Computed values

r²SCAN+rVV10 predicts that C14H16CdI2N4O2 (C2/c, monoclinic) has a field gradient Vzz (I) of 36.6 ×10²¹ V/m², a field gradient's asymmetry (I) of 0.16, a quadrupole coupling size (I) of 608 MHz and a highest NQR line (I) of 182 MHz.
r2SCAN meta-GGA predicts that Ag3Au7Sn2 (P2/m, monoclinic) has a states at the Fermi level per eV per atom of its element (Ag 4d) of 0.050, a states at the Fermi level per eV per atom of its element (Au 5d) of 0.10, a states at the Fermi level per eV per atom of its element (Sn 5s) of 0.10 and a states at the Fermi level per eV per atom of its element (Sn 5p) of 0.57.
r2SCAN meta-GGA gives La2NiRh4Ge3 (P-4m2, tetragonal) a net moment of 0.00 μB per atom.
r2SCAN meta-GGA gives Na3Li4Sn2 (P-3m1, trigonal) a unscreened plasma energy of free electrons of 2.93 eV, a least unscreened plasma energy over polarisations of 1.24 eV, a lowest plasmon of 1.07 eV, a width of clear window above plasmon of 0.00 eV, a plasmonic quality −ε1/ε2 at 633 nm of 0.22 and a sunlight absorbed by an opaque piece of 54 %.
r2SCAN meta-GGA gives Ru3Al2B2 (Cmmm) a plasma frequency of 3.99 eV, a rms Fermi velocity of 4.37 ×10⁵ m/s, a resistivity times mean free path of 14.7 ×10⁻¹⁶ Ω m², a lowest plasma frequency of 3.12 eV, a highest plasma frequency of 4.50 eV and a resistivity times mean free path along best axis of 11.8 ×10⁻¹⁶ Ω m².
HSE06 hybrid DFT gives Y3SeBr4Cl3 (P3m1) a calculated band gap of 4.22 eV.
r²SCAN+U+rVV10 predicts that Rb2MoCl6 (R-3m) has an electrons per atom (filled shells, Rb 4p) of 6.0, a band centre from the valence band top (filled shells, Rb 4p) of -9.04 eV, an electrons per atom (filled shells, Mo 4d) of 4.4, an electrons per atom (filled shells, Cl 3p) of 5.5 and a band centre from the valence band top (filled shells, Cl 3p) of -2.01 eV.
r2SCAN meta-GGA gives Y2PtAu (Fm-3m, cubic) an interband ε2 (0.5 eV) of 39, an interband ε2 (0.75 eV) of 16, an interband ε2 (1 eV) of 11, an interband ε2 (1.25 eV) of 8.4, an interband ε2 (1.5 eV) of 5.3 and an interband ε2 (2 eV) of 4.4.
r²SCAN+rVV10 predicts that Rb2K2HgP2 (R-3m, rhombohedral) has a calculated least direct gap of 1.22 eV and a calculated band gap with spin-orbit coupling of 1.10 eV.
r²SCAN shifted to the HSE06 gap gives Zn2TiO4 (zinc orthotitanate) (Fd-3m, cubic) an onset of direct absorption at 10 per μm of 5.45 eV, a direct absorption at 589 nm of 0.00 per μm and an efficiency of an ideal solar cell 0.5 μm thick by direct absorption of 0.0 %.
HSE06 hybrid DFT gives ReO3F (perrhenyl fluoride) (P2/c, monoclinic) a calculated band gap of 4.53 eV.
r²SCAN+rVV10 gives RbKNbBr6 (P-31c, trigonal) a magnetisation of 0.035 T.
r2SCAN meta-GGA predicts that In2(CN2)3 (R-3c, rhombohedral) has a gap slope with pressure of 24.1 meV/GPa, a calculated gap slope with log volume of -1.65 eV, a calculated least direct gap slope with log volume of -1.65 eV and a hydrostatic bulk modulus of 68.3 GPa.
r²SCAN+rVV10 predicts that Hf2VSe6 (C2/m, monoclinic) has a volume of 24.3 Å³ per atom.
r2SCAN meta-GGA gives CaGeP2 (I-42d, tetragonal) an electrons per atom (filled shells, Ge 4s) of 1.2, a band centre from the valence band top (filled shells, Ge 4s) of -10.34 eV, an electrons per atom (filled shells, Ge 4p) of 2.5, an electrons per atom (filled shells, P 3p) of 4.1 and a band centre from the valence band top (filled shells, P 3p) of -2.75 eV.
HSE06 hybrid DFT predicts that Cu6OF11 (P1, triclinic) has a calculated band gap of 1.88 eV.
r2SCAN meta-GGA gives La4Au3In (Pmm2, orthorhombic) a net moment of 0.04 μB per atom.
r2SCAN meta-GGA gives YNiZn11 (C2/m, monoclinic) a wavelength (dip in reflectance) of 550 nm and a reflectance (dip in reflectance) of 57 %.
r2SCAN meta-GGA predicts that Y2Pt4In3Ge (P-4m2, tetragonal) has a shear modulus of 31.9 GPa, a Young's modulus of 87.8 GPa, a Poisson ratio of 0.38, a density of 11 g/cm³, a hydrostatic bulk modulus of 119 GPa and a universal anisotropy index of 0.56.
r2SCAN meta-GGA gives Y2PdZn (P4/mmm, tetragonal) an interband ε2 (3 eV) of 7.7 and an interband ε2 (5 eV) of 8.5.
r²SCAN+U shifted to the HSE06 gap predicts that Co2Mn3O8 (Pmn21) has a calculated onset above band gap of 0.08 eV, an onset of direct absorption at 10 per μm of 2.70 eV, a direct absorption at 589 nm of 0.00 per μm and an efficiency of an ideal solar cell 0.5 μm thick by direct absorption of 13.1 %.
r²SCAN+U+rVV10 predicts that AgVCl5 (C2/c) has a volume of 29.0 Å³ per atom.
r²SCAN+U+rVV10 gives CdMn2Br6 (P-31m, trigonal) a gap slope with pressure of -0.3 meV/GPa, a calculated gap slope with log volume of 0.01 eV, a calculated least direct gap slope with log volume of 0.01 eV, a log moment slope with log volume of 0.02 and a hydrostatic bulk modulus of 19.3 GPa.
r²SCAN+rVV10 predicts that La6GeP2Te3 (C2/m, monoclinic) has a volume of 31.1 Å³ per atom.